DFT results

## MnCoPd6 in P4/mmm
PBEsol+DMFT results
largest long-lived d-shell local moment in the paramagnetic state: 4.168 μ_B
maximum instantaneous local moment of a d shell: 4.244 μ_B

## MgVGe in P4/nmm
PBEsol+DMFT results
largest long-lived d-shell local moment in the paramagnetic state: 0.335 μ_B
maximum instantaneous local moment of a d shell: 1.932 μ_B